HSE06 hybrid DFT predicts that the Zr vacancy (VZr) in tetragonal zirconium orthosilicate in I4$_1$/amd, no. 141 (charge -1, spin 1/2, about C1 symmetry, nucleus: Zr with 8 O at 1.98 to 2.38 Å, 2.38 Å from the atom with the most spin) (remark: this charge is never the stable one; the state is in doubt; the isotropic part lacks core polarization) has a ⁹¹Zr anisotropic hyperfine coupling constant b (A∥ = a + 2b) of 0.31 MHz. G₀W₀@r2SCAN + r2SCAN+rVV10 relaxation energies predicts that Nb incorporated on the Pb sublattice (NbPb) in clausthalite (lead(II) selenide) (remark: spin-orbit coupling matters here, and is left out; less sure for a partly filled d or f shell; a doubtful quasiparticle; not converged with the cell's size; not checked against measurements) has a (3+/2+) thermodynamic transition level above the valence band edge of 0.71 eV. r2SCAN meta-GGA predicts that an added nickel atom in amorphous silicon oxycarbide with 9% C and no H (charge: 0, configurational average over supercells) (remark: the glass is a bond-switching model) has an atoms-in-molecules charge of Ni in the pre-migration state of 0.20 e, a total magnetic moment in the initial state of migration of 0.0 μB, a nearest-neighbour distance of Ni in the initial state of migration of 1.96 Å and a strain energy of the glass in the initial state of migration of 2.64 eV. DD-PBE0 on HSE06 geometries gives the Hf–C complex (HfAl–CN) in aluminium nitride (charge -1, spin 1/2, about Cs symmetry, nucleus: Al with 4 N at 1.85 to 1.90 Å, 5.32 Å from the atom with the most spin, mean of 2 alike) (remark: the isotropic part lacks core polarization) a ²⁷Al isotropic hyperfine coupling constant of 24.0 MHz and a ²⁷Al anisotropic hyperfine constant b (A∥ = a + 2b) of 1.05 MHz. B3LYP-D4/C-PCM with 12 explicit outer waters gives the aqueous [Cr(C$_6$H$_4$O$_2$)(OH)(H$_2$O)$_3$] complex (octahedral, quartet, ligand bound by 2 phenolic O; ligand, in any protonation state: catecholate) a mean bond length from Cr to the ligand's phenolic O of 1.963 Å, an average Cr–OH bond length of 1.926 Å, an average Cr–O$_w$ bond distance of 2.072 Å, a H-bond count with outer waters (solute as donor) of 7 and a number of H-bonds accepted by the solute from the outer waters of 7. TASK gives an O vacancy with added NH near the interface of amorphous Al2O3 on bixbyite In2O3(001) (0.0 Å deep in bixbyite-phase In$_2$O$_3$, relative to interface 1) (remark: one site in one model; one charge is only metastable; the glass itself may hold the carrier; involves a charge at which the stack's own anions bond to each other; the same calculation in HSE06 missed its lab check) an E(+2/+1) − E$_V$ in bixbyite In$_2$O$_3$ of -0.53 eV and an E(+2/0) − E$_V$ in bixbyite In$_2$O$_3$ of -0.33 eV. rev-vdW-DF2 predicts that an ordered monolayer of the phosphonic acid C10H6F17O3P (R-PO(OH)2 → RPO3H* + ½ H2, R = 1H,1H,2H,2H-perfluorodecyl) on bare (0001) surface of θ-TaN ending in an Ta layer (2.69 molecules/nm², 1 per cell) (remark: a packing that reacted further is lower, so the layer may not last) has a count of tail torsion angles in the gauche state of 0 per cell, an avg. no. of bonds to substrate of 3 per molecule and a mean bonding distance between oxygen in the molecule and tantalum in the surface of 2.19 Å. r2SCAN+rVV10 gives one Se atom on free-standing graphene with a four-atom hole (one C and its three neighbours) (at the transition state for passing through) (remark: bonds of the sheet break open; within the noise) a 3rd highest harmonic frequency of the guest with the sheet frozen, imaginary given as negative of -51 cm^-1. HSE06 ΔSCF on r2SCAN geometries predicts that an O atom (neighbours Ga at 1.89 Å (which has 4 O), Zn at 1.93 Å (4 O), In at 2.07 Å (6 O)) in amorphous In-Ga-Zn oxide (In:Ga:Zn = 1:3:6) (defect-free, quenched sample 5) (remark: not checked against measurements; a learned potential made the glass) has an O 1s core-level binding energy shift relative to the O average in the defect-free film of 0.13 eV. LAK on r2SCAN geometries predicts that a Ga atom (neighbours O at 1.81, 1.85 and 1.95 Å; H at 1.55 Å; nearest metal Ga at 2.73 Å; 1.55 Å from the defect) at an O vacancy holding one H (charge +1; as H on metal; the missing O was bonded to 3 Ga; nearest metals Ga at 1.6 Å, Ga at 2.0 Å, Ga at 3.0 Å, Ga at 3.1 Å and Zn at 3.3 Å) in amorphous GaZnO_x (Ga/Zn = 5/1) (remark: such values missed their lab check; a learned potential made the glass; includes a lasting rearrangement of the glass) has a ⁷¹Ga C_Q of 31.0 MHz and an asymmetry parameter η of the electric field gradient tensor of 0.82. r2SCAN on HSE06 geometries predicts that the vacancy–O complex (VB–ON) in c-boron nitride (charge -1, spin 1/2, about Cs symmetry, nucleus: O with 3 B at 1.52 Å, part of the defect, 2.82 Å from the atom with the most spin) (remark: in a test radical the isotropic part was over 25% off the all-electron value) has a ¹⁷O A$_{iso}$ of 2.77 MHz and an anisotropic part b of the ¹⁷O hyperfine interaction (A∥ = a$_{iso}$ + 2b) of -0.39 MHz. PBEsol on HSE06 geometries predicts that Be on Si's site next to N on C's site in 4H-SiC in P63mc (4H polytype, charge 0, spin 1/2, on the hexagonal site of C and the hexagonal site of Si, about Cs symmetry, nucleus: Be with 2 C at 1.81 to 1.82 Å and 1 N at 1.89 Å, part of the defect, 2.22 Å from the atom with the most spin) (remark: the sign means little, as η is near 1) has a quadrupole interaction constant eQV_zz/h for ⁹Be of 1.12 MHz. HSE06 hybrid DFT gives C on As's site next to Si on Ga's site in zinc-blende GaAs in F-43m (in its lowest form at each charge) a formation energy change ΔE$_{form}$ of the defect in charge state 0 for a -1.5% hydrostatic change in cell volume of -233 meV, a formation energy change ΔE$_{form}$ of the defect in charge state 0 for a +1.5% hydrostatic change in cell volume of 224 meV, a ΔE$_f$ at -2% biaxial strain in the (001) plane, lowest-energy defect orientation, q = 0 of -361 meV, a ΔE$_f$ at +2% biaxial strain in the (001) plane, lowest-energy defect orientation, q = 0 of 339 meV, a change in defect formation energy at -1% strain under uniaxial stress along [110] for charge state 0, most favorable orientation of -92 meV and a change in defect formation energy at +1% strain under uniaxial stress along [110] for charge state 0, most favorable orientation of 79 meV. r2SCAN ΔSCF gives the O–F complex (OS–FS) in 2H-molybdenum(IV) sulfide in P6$_3$/mmc, no. 194 (2H polytype, at the measured lattice, charge -1, atom: Mo with 1 O at 2.06 Å, 1 F at 2.14 Å and 4 S at 2.38 to 2.41 Å, 2.1 Å from the defect) (remark: such values missed their lab check, which had only other elements; less sure, as charge may have moved towards the hole) a ΔBE(Mo 3d) vs. defect-free bulk of -0.20 eV and a final-state contribution to the Mo 3d core-level shift relative to the perfect crystal of -0.15 eV. rev-vdW-DF2 gives an ordered monolayer of the sulfonic acid C12H26O3S (R-SO3H → RSO3* + ½ H2, R = dodecyl) on pristine Ni(111) (3.21 molecules/nm², 1 per cell) a count of tail torsion angles in the gauche state of 0 per cell, an avg. no. of bonds to substrate of 2 per molecule and a mean bonding distance between oxygen in the molecule and nickel in the surface of 1.96 Å. HSE06 hybrid DFT predicts that substitutional Ga on an Si site near the amorphous SiO$_2$/amorphous InGaZnO$_4$ interface (z = 1.0 Å into a-SiO$_2$ (z = 0 at interface 2), bonding neighbors: 4 O) (remark: one site in one model; this method missed its lab check) has an A$_{iso}$(17O) of the atom with the highest spin population, q = 0 of -64.4 MHz.